1. cobalt manganese fluoride (CoMnF6) (P2/c): r2SCAN+U V/N 12.2 Å^3/atom
2. iron titanium fluoride (FeTiF6) (P-1): r2SCAN+U maximum local moment m_max 3.48 μ_B, saturation magnetization 0.00 T, min(E_non-FM) − EFM -1 meV per magnetic atom
3. solid hydrogen peroxide (H2O2): HSE calculated smallest direct gap 7.20 eV
4. Na2In3 (P4132): r²SCAN V/N 29.0 Å^3/atom